Simulation summary

Formula; System; Method; Remark; Longitudinal sound speed along c at open circuit [km/s]
wurtzite AlN with 16.7% Zn and 16.7% Si on the cation sublattice; (0001) film at -2% biaxial strain, one quasi-random Al32Zn8Si8N48 cell; LDA; not checked against measurements; 10.61
wurtzite AlN with In on 4.17% of the cation sites and La on 4.17% of the cation sites; stress-free, one quasi-random Al44In2La2N48 cell; r²SCAN+rVV10; -; 10.06
wurtzite GaN with Zn on 8.33% of the cation sites and Hf on 8.33% of the cation sites; (0001) film at 0% biaxial strain, one quasi-random Ga40Zn4Hf4N48 cell; r2SCAN; not checked against measurements; 7.25
wurtzite AlN with Ga on 16.7% of the cation sites and Gd on 16.7% of the cation sites; stress-free, one quasi-random Al32Ga8Gd8N48 cell; r2SCAN; -; 8.07
wurtzite AlN with 8.33% Zn and 8.33% Si on the cation sublattice; (0001) film at -1% biaxial strain, one quasi-random Al40Zn4Si4N48 cell; LDA; not checked against measurements; 10.72
wurtzite AlN with 8.33% Ca and 8.33% Si on the cation sublattice; (0001) film at +3% biaxial strain, one quasi-random Al40Ca4Si4N48 cell; PBEsol; not checked against measurements; 9.55
wurtzite Al0.75Sc0.25N doped with 8.33% La on the cation sites; (0001) film at -2% biaxial strain, one quasi-random Al32Sc12La4N48 cell; r²SCAN+rVV10; not checked against measurements; 8.65
wurtzite GaN with 16.7% Ca and 16.7% Hf on the cation sublattice; (0001) film at -2% biaxial strain, one quasi-random Ga32Ca8Hf8N48 cell; r²SCAN+rVV10; not checked against measurements; 6.49
wurtzite AlN with 16.7% Ca and 16.7% Ti on the cation sublattice; (0001) film at -1% biaxial strain, one quasi-random Al32Ca8Ti8N48 cell; r²SCAN+rVV10; not checked against measurements; 9.09
Mg,O-codoped wurtzite GaN with 2.08% of the cation sites occupied by Mg and 2.08% of the anion sites by O; stress-free, one quasi-random Ga47MgN47O cell; r2SCAN; not checked against measurements; 8.10
wurtzite GaN with 8.33% Ca and 8.33% Sn on the cation sublattice; stress-free, one quasi-random Ga40Ca4Sn4N48 cell; PBEsol; not checked against measurements; 7.26
wurtzite GaN with 16.7% Mg and 16.7% Hf on the cation sublattice; stress-free, one quasi-random Ga32Mg8Hf8N48 cell; r2SCAN; not checked against measurements; 6.55
wurtzite AlN with Be on 8.33% of the cation sites and Sn on 8.33% of the cation sites; stress-free, one quasi-random Al40Be4Sn4N48 cell; LDA; -; 9.96
wurtzite GaN doped with 8.33% In on the cation sites; (0001) film at -3% biaxial strain, one quasi-random Ga44In4N48 cell; r²SCAN+rVV10; not checked against measurements; 8.31
wurtzite GaN doped with 33.3% Y on the cation sites; (0001) film at -1% biaxial strain, one quasi-random Ga32Y16N48 cell; r²SCAN+rVV10; not checked against measurements; 6.61
Ti,C-codoped wurtzite AlN with 2.08% of the cation sites occupied by Ti and 2.08% of the anion sites by C; stress-free, one quasi-random Al47TiCN47 cell; HSE06; -; 11.00
wurtzite Al0.67Sc0.33N with Hf on 6.25% of the cation sites and compensating vacancies on 2.08% of the cation sites; stress-free, one quasi-random Al28Sc16Hf3N48 cell; r2SCAN; -; 7.90
wurtzite AlN with Si on 6.25% of the cation sites and compensating vacancies on 2.08% of the cation sites; (0001) film at 0% biaxial strain, one quasi-random Al44Si3N48 cell; r²SCAN+rVV10; not checked against measurements; 11.09
Ca,O-codoped wurtzite AlN with 4.17% of the cation sites occupied by Ca and 4.17% of the anion sites by O; stress-free, one quasi-random Al46Ca2N46O2 cell; PBEsol; -; 10.40
wurtzite Al0.75Sc0.25N with Zr on 12.5% of the cation sites and compensating vacancies on 4.17% of the cation sites; stress-free, one quasi-random Al28Sc12Zr6N48 cell; r²SCAN+rVV10; -; 8.28
wurtzite GaN doped with 8.33% B on the cation sites; (0001) film at +1% biaxial strain, one quasi-random Ga44B4N48 cell; PBEsol; not checked against measurements; 8.04
wurtzite Al0.75Sc0.25N doped with 8.33% B on the cation sites; stress-free, one quasi-random Al32Sc12B4N48 cell; LDA; -; 9.08
wurtzite AlN with 8.33% Mg and 8.33% Ti on the cation sublattice; (0001) film at +2% biaxial strain, one quasi-random Al40Mg4Ti4N48 cell; LDA; not checked against measurements; 9.45
wurtzite AlN with 8.33% Ca and 8.33% Ti on the cation sublattice; (0001) film at -1% biaxial strain, one quasi-random Al40Ca4Ti4N48 cell; LDA; not checked against measurements; 9.89
wurtzite AlN doped with 4.17% Dy on the cation sites; stress-free, one quasi-random Al46Dy2N48 cell; r²SCAN+rVV10; -; 10.30
wurtzite AlN with 4.17% Zn and 4.17% Hf on the cation sublattice; stress-free, one quasi-random Al44Zn2Hf2N48 cell; PBEsol; -; 9.67
Ca,O-codoped wurtzite Al0.67Sc0.33N with 2.08% of the cation sites occupied by Ca and 2.08% of the anion sites by O; stress-free, one quasi-random Al31Sc16CaN47O cell; PBEsol; -; 8.37
wurtzite Al0.75Sc0.25N doped with 2.08% Lu on the cation sites; stress-free, one quasi-random Al35Sc12LuN48 cell; r2SCAN; -; 9.05
layer-ordered wurtzite AlN with Sc on 50% of cation sites, all in every second (0001) cation layer; stress-free, Al24Sc24N48 cell; PBEsol; -; 7.89
wurtzite Ga0.75Sc0.25N with In on 8.33% of the cation sites; stress-free, one quasi-random Ga32Sc12In4N48 cell; PBEsol; not checked against measurements; 6.95
wurtzite AlN with 12.5% Sr and 12.5% Si on the cation sublattice; stress-free, one quasi-random Al36Sr6Si6N48 cell; r²SCAN+rVV10; -; 9.66
wurtzite AlN with 6.25% Zn and 2.08% Mo on the cation sublattice; stress-free, one quasi-random Al44Zn3MoN48 cell; r2SCAN; -; 10.31